Relaxed structures from a DFT study of these cases:
- an O vacancy with added 2 H near the interface of amorphous Al2O3 on amorphous SiO2
- an O vacancy near the interface of amorphous Al2O3 on amorphous SiO2

They can include metastable forms and reference structures, such as a clean host or a free molecule. Learned potentials proposed many of the starting structures, and made any amorphous part.

A periodic cell (Al52O148Si35), relaxed in r2SCAN:
235
Lattice="11 0 0 0 11 0 0 0 24.3453" pbc="T T T"
Al 2.402 8.384 0.033
Al 5.411 0.979 0.148
Al 2.487 2.831 0.136
O 2.918 6.305 0.215
Si 7.099 7.353 0.319
O 1.004 1.91 0.355
O 4.191 8.742 0.437
O 4.058 2.065 0.502
Si 8.865 5.077 0.465
Al 5.987 4.794 0.616
O 2.312 10.3 0.564
Al 0.777 0.182 0.764
Al 10.487 2.749 0.883
O 9.473 1.424 1.233
O 7.618 4.287 1.193
Al 9.878 7.671 1.201
O 6.037 6.537 1.306
O 8.099 8.239 1.286
Al 3.743 10.119 1.579
O 9.549 5.972 1.675
O 1.866 7.955 1.654
O 5.157 0.156 1.756
O 2.602 3.566 1.785
O 5.385 4.013 2.036
Al 2.4 6.299 1.954
Al 4.148 2.841 2.191
O 10.878 3.495 2.434
O 0.585 10.796 2.515
Al 8.483 1.173 2.597
O 10.561 8.405 2.565
Al 1.259 9.123 2.842
O 7.505 10.714 2.844
O 1.189 5.491 2.942
Al 7.616 8.985 2.898
O 7.036 2.157 3.037
Al 7.09 3.971 3.029
Al 10.272 5.076 3.065
Al 5.453 6.582 3.08
Al 1.487 3.62 3.189
O 3.676 6.407 3.238
O 3.05 9.808 3.152
Al 5.879 0.777 3.36
O 6.264 8.057 3.596
O 4.355 1.91 3.672
O 8.701 4.341 3.694
Al 0.247 0.765 3.951
O 9.557 1.315 4.008
O 1.517 1.957 3.999
O 6.206 5.274 4.009
O 8.647 8.352 4.138
Al 10.324 7.841 4.356
O 1.056 8.414 4.433
O 2.681 3.99 4.454
O 10.227 6.102 4.496
O 5.442 10.533 4.569
Al 3.748 10.111 4.739
Al 2.895 5.691 4.819
Al 3.067 2.262 5.025
Al 9.06 5.016 5.435
Al 7.374 7.973 5.38
O 0.207 10.756 5.447
Al 9.268 2.237 5.503
O 2.943 0.448 5.6
O 10.564 3.433 5.609
O 3.373 8.664 5.695
O 4.282 5.468 5.828
Al 6.087 5.673 5.821
O 7.825 6.277 5.778
O 6.586 1.429 5.92
O 8.148 3.493 6.053
Al 1.613 8.243 6.065
O 7.882 9.661 6.079
Al 6.459 10.743 6.082
O 1.836 6.48 6.163
O 10.288 8.305 6.245
O 5.856 7.444 6.279
Al 9.627 10.153 6.445
Al 1.541 0.076 6.583
O 9.405 0.988 6.738
O 3.378 2.863 6.767
Al 6.833 2.787 6.946
Al 4.537 8.346 6.98
O 5.982 4.372 7.129
O 9.861 5.439 7.11
O 5.447 9.857 7.14
Al 10.687 3.911 7.282
Al 4.188 4.464 7.329
O 1.621 9.499 7.419
Al 9.951 7.121 7.554
O 1.128 1.351 7.698
O 1.342 4.192 7.744
Al 1.772 5.886 7.932
Al 2.292 2.732 8.249
O 9.922 10.189 8.232
Al 10.384 1.052 8.331
O 3.49 5.955 8.266
O 9.966 2.839 8.502
O 0.486 7.037 8.467
O 6.681 2.347 8.623
O 8.64 7.646 8.643
O 3.937 8.733 8.617
Al 5.635 9.66 8.92
O 4.194 3.774 9.04
O 7.239 10.512 9.02
Al 2.387 9.415 9.053
Al 8.62 9.439 9.237
O 7.847 4.644 9.309
O 4.941 0.222 9.487
Al 6.047 3.863 9.465
Al 7.436 6.45 9.478
O 6.275 8.09 9.665
Al 6.575 1.038 9.935
Al 8.953 3.357 9.868
O 1.811 2.715 9.957
O 2.406 10.898 9.96
Al 3.764 5.355 10.059
O 1.716 5.497 10.089
O 5.705 5.583 10.065
O 10.85 0.821 10.168
Al 0.677 6.941 10.251
O 8.426 1.605 10.429
O 1.869 8.266 10.364
O 9.053 9.976 10.844
Al 1.563 1.214 10.853
O 6.024 2.757 10.931
O 10.188 4.041 11.011
Al 4.096 10.94 10.996
Si 9.498 0.484 11.066
O 4.009 6.889 11.142
O 10.281 7.343 11.127
Al 1.411 4.007 11.219
O 7.729 6.755 11.201
Al 5.826 7.239 11.213
O 5.924 0.204 11.632
O 3.309 4.233 11.598
Si 2.975 8.059 11.617
O 3.799 9.391 11.744
O 3.132 1.051 11.992
O 7.931 3.97 12.076
Si 9.036 7.134 12.121
O 0.913 2.238 12.271
Si 6.561 3.198 12.407
Si 9.471 4.358 12.481
O 9.786 0.811 12.612
O 0.966 5.035 12.599
O 2.057 7.492 12.808
O 6.004 7.989 12.771
O 9.387 5.847 13.043
Si 3.838 4.165 13.146
O 5.471 4.185 13.111
Si 6.215 0.432 13.215
O 8.616 8.291 13.152
O 6.906 1.906 13.324
Si 10.699 1.946 13.336
Si 3.373 1.211 13.608
O 9.921 3.323 13.611
Si 1.734 6.062 13.556
Si 7.121 8.608 13.738
O 3.36 2.801 13.905
O 7.052 10.238 13.875
O 4.789 0.546 13.974
O 3.181 5.404 13.972
O 2.299 0.347 14.438
O 0.018 1.409 14.81
O 0.774 6.443 14.777
O 6.986 7.967 15.219
Si 1.164 0.577 15.564
Si 0.045 6.543 16.192
O 0.593 10.21 16.166
O 9.876 5.437 16.416
O 10.364 7.995 16.44
O 1.78 1.424 16.762
Si 6.895 7.941 16.82
O 1.198 6.335 17.293
O 5.448 7.382 17.292
Si 10.786 9.326 17.25
O 7.16 9.489 17.324
O 7.851 6.78 17.426
O 8.177 1.27 17.548
O 1.782 3.801 17.672
Si 8.87 5.565 17.692
O 8.188 4.079 17.911
O 9.553 10.12 17.906
O 3.226 8.37 17.975
Si 8.049 10.674 18.03
Si 1.889 2.266 18.105
Si 1.917 5.289 18.265
O 3.474 5.745 18.312
Si 4.264 7.175 18.336
Si 8.022 2.585 18.547
O 0.691 8.924 18.52
O 3.331 1.987 18.793
O 9.751 6.096 18.954
Si 2.195 8.993 19.045
O 0.781 1.768 19.206
O 6.543 2.33 19.203
O 2.575 10.524 19.296
O 7.397 10.844 19.526
O 1.133 5.257 19.692
O 9.083 2.48 19.795
Si 3.359 0.792 19.886
O 4.752 7.311 19.899
O 4.873 0.376 20.121
Si 6.367 0.974 20.099
Si 10.681 5.759 20.238
O 2.351 8.112 20.395
Si 0.846 1.423 20.808
O 9.752 4.724 21.052
Si 3.672 7.501 21.102
O 2.445 1.284 21.166
Si 9.593 3.154 21.19
O 0.061 0.106 21.305
O 10.998 6.862 21.334
O 6.596 1.345 21.629
O 0.074 2.61 21.584
O 3.369 6.151 21.923
O 9.912 8.979 22.075
O 4.26 8.582 22.156
O 8.536 2.869 22.377
Si 10.117 10.512 22.502
O 8.703 0.27 22.638
Si 10.979 7.86 22.582
Si 7.713 1.532 22.764
O 1.483 8.324 22.95
O 2.529 4.022 23.273
Si 3.453 5.33 23.314
Si 5.061 9.129 23.411
O 5.178 10.695 23.386
O 5.001 4.926 23.597
O 6.451 8.307 23.579
O 7.928 6.145 23.949
O 10.398 7.288 23.982
O 10.767 10.455 23.965
O 6.919 1.725 24.156
O 9.955 4.093 24.247
